| compound | symmetry | case | method | remark | result |
|---|---|---|---|---|---|
| Ge1 N2 Zn1 | P3m1, no. 156 | carbon-on-nitrogen substitution (next to 1 Ge and 3 Zn), 1 in 18 | HSE03 | doubtful: the moment doesn't fit the electron count, so bands are partly filled on this k-mesh | calculated energy of the lowest unoccupied state relative to the highest occupied state 0.000 eV; total spin magnetic moment of the cell 1.249 Bohr magnetons; largest atomic spin magnetic moment 0.318 Bohr magnetons |
| ordered SnS₁.₅Se₀.₅ | P3m1, no. 156 | neutral native tin interstitial, 24-atom cell | DFT (LDA) | - | calculated energy of the lowest unoccupied state relative to the highest occupied state 0.000 eV |
| In2NP | R3m | neutral N vacancy (site 2 of 2), 32-atom cell | DFT (LDA) | - | calculated energy of the lowest unoccupied state relative to the highest occupied state 0.000 eV |
| Ga1 In1 Se1 Te1 | R3m, no. 160 | bromine-on-selenium substitution, 14.3% Br | optB88-vdW | - | calculated energy of the lowest unoccupied state relative to the highest occupied state 0.000 eV |
| Ag1 In2 K1 S4 | I4̄, no. 82 | chlorine-on-sulfur substitution, 25% Cl | WC | - | calculated energy of the lowest unoccupied state relative to the highest occupied state 0.000 eV |
| Al2 N1 P1 | P3m1, no. 156 | under -2% of biaxial strain in the (0001) plane (on the ordered crystal's own axes) | DFT-r2SCAN | - | calculated energy of the lowest unoccupied state relative to the highest occupied state 0.000 eV |
| As3 Li4 P1 Zn4 | P4̄3m, no. 215 | gallium-on-zinc substitution, 25% Ga | DFT-PBEsol | - | calculated energy of the lowest unoccupied state relative to the highest occupied state 0.000 eV |
| As3 Ga6 P1 Sb2 | P1, no. 1 | neutral gallium vacancy defect (next to 1 As, 2 P and 1 Sb), 24-atom cell | DFT (LDA) | - | calculated energy of the lowest unoccupied state relative to the highest occupied state 0.000 eV |